Simulation summary

We ran LDA+U on H4MnO2Cl2 (space group C2/m) (+3% strain along the [001] axis, no transverse cell relaxation) (remark: not the ground state; doubtful) and found that its hole eff. mass (directional harmonic avg.) is 1.342 m_0. When bismuth niobium oxide (Bi3NbO7) (space group C2221) ((010) in-plane biaxial strain of +0.8%) is calculated with TM (remark: doubtful), the hole eff. mass (directional harmonic avg.) is 1.244 m_0. We ran PBEsol on WAlO4 (space group C2/m) (+3% biaxial strain in the (100) plane) (remark: doubtful) and found that its hole eff. mass (directional harmonic avg.) is 6.309 m_0. When BI3 (space group P63/m) is calculated with r2SCAN+D3(BJ) (remark: doubtful), the hole eff. mass (directional harmonic avg.) is 1.699 m_0. When C8H9NOS (space group P-1) (at 1.5 GPa) is calculated with LDA (remark: doubtful), the hole eff. mass (directional harmonic avg.) is 2.621 m_0. We ran PBEsol+D4 on Mg4ZnSeTe4 (space group Cm) ((001) in-plane biaxial strain of +1.5%) and found that its hole eff. mass (directional harmonic avg.) is 0.378 m_0. When Mg5ZnSe3Te3 (space group P3m1) is calculated with LDA, the hole eff. mass (directional harmonic avg.) is 0.335 m_0. We ran TASK on yttrium gallium aluminum nitride (Y2GaAlN4) (space group C2/m) (uniaxial [010] strain of +1%) and found that its hole eff. mass (directional harmonic avg.) is 0.606 m_0.